formula & symmetry & theory & lowest zone-center optical phonon frequency (negative if imaginary) [cm-1] \\
\hline
Ca1 Cl4 Pb1 & C2/m, No. 12 & rev-vdW-DF2 & 34.01 \\
Cd1 Hg2 Te5 Zn2 & R3m, No. 160 & Stillinger-Weber (force field) & 25.02 \\
Be1 Cd4 Te5 & I-4, No. 82 & PBEsol & 43.70 \\
Ag1 Cu2 In1 Pd2 & P-6m2, No. 187 & SevenNet-l3i5 (machine-learned potential) & -57.54 \\